| crystal | case | functional | remark | result |
|---|---|---|---|---|
| (-111) face of bare monoclinic HfO2 | ordered monolayer of the alcohol C10H5F17O (R-OH → RO* + H*, R = 1H,1H,2H,2H-perfluorodecyl, H* on a surface anion), 3.44 molecules per nm², 3 per cell | rev-vdW-DF2 | not checked against measurements; protons moved, so the layer isn't quite the equation's product | average reaction energy per adsorbate (uncoated surface and gas as reference, negative = favourable) -2.08 eV; ΔE_rxn per unit area (vs uncoated surface + gas, negative if exothermic) -7.1 eV/nm² |
| bare (101) surface of anatase TiO2 | ordered monolayer of the amine C18H39N (R-NH2 → RNH2*, R = octadecyl), 3.45 molecules per nm², 2 per cell | optB88-vdW on rev-vdW-DF2 geometries | not checked against measurements | average reaction energy per adsorbate (uncoated surface and gas as reference, negative = favourable) -3.32 eV |
| adsorbate-free Mo(110) surface | ordered monolayer of the phosphonic acid C18H39O3P (R-PO(OH)2 → RPO3* + H2, R = octadecyl), 4.09 molecules per nm², 2 per cell | rev-vdW-DF2 | not checked against measurements | average reaction energy per adsorbate (uncoated surface and gas as reference, negative = favourable) -4.69 eV; ΔE_rxn per unit area (vs uncoated surface + gas, negative if exothermic) -19.2 eV/nm²; WF of the uncoated surface 4.83 eV |
| clean α-Al2O3(0001) surface | ordered monolayer of the carboxylic acid C13H10O2 (R-COOH → RCOO* + H*, R = biphenyl-4-yl, H* on a surface anion), 2.56 molecules per nm², 1 per cell | BEEF-vdW on rev-vdW-DF2 geometries | not checked against measurements | average reaction energy per adsorbate (uncoated surface and gas as reference, negative = favourable) -2.53 eV |
| adsorbate-free Cu(111) surface | ordered monolayer of the sulfonic acid C18H38O3S (R-SO3H → RSO3* + ½ H2, R = octadecyl), 5.21 molecules per nm², 2 per cell | r2SCAN+rVV10 on rev-vdW-DF2 geometries | not checked against measurements | average reaction energy per adsorbate (uncoated surface and gas as reference, negative = favourable) -2.72 eV; WF of the uncoated surface 4.95 eV |
| adsorbate-free Pt(111) surface | ordered monolayer of the thiol C12H10S (R-SH → RS* + ½ H2, R = biphenyl-4-yl), 3.75 molecules per nm², 1 per cell | r2SCAN+rVV10 on rev-vdW-DF2 geometries | not checked against measurements | average reaction energy per adsorbate (uncoated surface and gas as reference, negative = favourable) -2.38 eV; WF of the uncoated surface 5.82 eV |
| adsorbate-free Ru(0001) surface | ordered monolayer of the sulfonic acid C12H26O3S (R-SO3H → RSO3* + ½ H2, R = dodecyl), 3.17 molecules per nm², 1 per cell | BEEF-vdW on rev-vdW-DF2 geometries | not checked against measurements | average reaction energy per adsorbate (uncoated surface and gas as reference, negative = favourable) -1.97 eV; WF of the uncoated surface 5.23 eV |
| clean Cu2O(111) | ordered monolayer of the phosphonic acid C11H25O4P (R-PO(OH)2 → RPO3H* + H*, R = 11-hydroxyundecyl, H* on a surface anion), 3.23 molecules per nm², 1 per cell | optB88-vdW on rev-vdW-DF2 geometries | not checked against measurements; a non-stoichiometric surface may be more stable; includes a rearrangement of the surface | average reaction energy per adsorbate (uncoated surface and gas as reference, negative = favourable) -3.53 eV |
| clean TiN(100) | ordered monolayer of the carboxylic acid C9H18O2 (R-COOH → RCOO* + ½ H2, R = octyl), 3.74 molecules per nm², 1 per cell | optB88-vdW on rev-vdW-DF2 geometries | not checked against measurements | average reaction energy per adsorbate (uncoated surface and gas as reference, negative = favourable) -3.31 eV |
| 2×1 reconstruction of Ge(100) with one H at each end of every dimer | ordered monolayer of the alkene C8H8 (Ge-H* + R-CH=CH2 → Ge-CH2CH2R*, R = phenyl), 3.13 molecules per nm², 2 per cell | r2SCAN+rVV10 on rev-vdW-DF2 geometries | not checked against measurements | average reaction energy per adsorbate (uncoated surface and gas as reference, negative = favourable) -1.61 eV |
| adsorbate-free Au(111) surface | ordered monolayer of the phosphonic acid C8H19O3P (R-PO(OH)2 → RPO3* + H2, R = octyl), 4.58 molecules per nm², 1 per cell | optB88-vdW on rev-vdW-DF2 geometries | not checked against measurements; without the herringbone reconstruction | average reaction energy per adsorbate (uncoated surface and gas as reference, negative = favourable) 0.32 eV |
| adsorbate-free W(110) surface | ordered monolayer of the thiol C8H18S (R-SH → RS* + ½ H2, R = octyl), 3.54 molecules per nm², 1 per cell | rev-vdW-DF2 | not checked against measurements | average reaction energy per adsorbate (uncoated surface and gas as reference, negative = favourable) -2.97 eV; ΔE_rxn per unit area (vs uncoated surface + gas, negative if exothermic) -10.5 eV/nm²; WF of the uncoated surface 5.11 eV |
| adsorbate-free Ta(110) surface | ordered monolayer of the carboxylic acid C9H18O2 (R-COOH → RCOO* + ½ H2, R = octyl), 4.35 molecules per nm², 1 per cell | rev-vdW-DF2 | not checked against measurements; a carboxylate has bent over, and binds through its carbon too | average reaction energy per adsorbate (uncoated surface and gas as reference, negative = favourable) -3.91 eV; ΔE_rxn per unit area (vs uncoated surface + gas, negative if exothermic) -17.0 eV/nm² |
| 2×1 reconstruction of Si(100) with one H at each end of every dimer | ordered monolayer of the alkene C8H7F9 (Si-H* + R-CH=CH2 → Si-CH2CH2R*, R = 1H,1H,2H,2H-perfluorohexyl), 3.38 molecules per nm², 2 per cell | r2SCAN+rVV10 on rev-vdW-DF2 geometries | not checked against measurements | average reaction energy per adsorbate (uncoated surface and gas as reference, negative = favourable) -2.04 eV |
| (-111) face of bare monoclinic ZrO2 | ordered monolayer of the thiol C12H10S (R-SH → RS* + H*, R = biphenyl-4-yl, H* on a surface anion), 2.25 molecules per nm², 1 per cell | rev-vdW-DF2 | not checked against measurements | average reaction energy per adsorbate (uncoated surface and gas as reference, negative = favourable) -2.23 eV; ΔE_rxn per unit area (vs uncoated surface + gas, negative if exothermic) -5.0 eV/nm² |
| bare Ir(111) | ordered monolayer of the carboxylic acid C19H38O2 (R-COOH → RCOO* + ½ H2, R = octadecyl), 4.49 molecules per nm², 2 per cell | BEEF-vdW on rev-vdW-DF2 geometries | not checked against measurements; a thicker slab probably binds a little more strongly | average reaction energy per adsorbate (uncoated surface and gas as reference, negative = favourable) -1.64 eV |